Calculated properties

Q: What does PBEsol (partly with r²SCAN force constants) + T-matrix and Boltzmann transport give for an As_O center in beta-Ga2O3 in C2/m, no. 12 (threefold-coordinated O site with two tetrahedral Ga neighbors, +1 charge state, free-carrier scattering neglected, defect concentration 1×10²⁰ cm⁻³) (remark: the same calculation in r2SCAN missed its lab check on dopants that give free carriers; the longest shear waves are probably too slow)?
A: The mean rate of pure mass-difference scattering of phonons by defects at 1 THz is 0.066 ns⁻¹.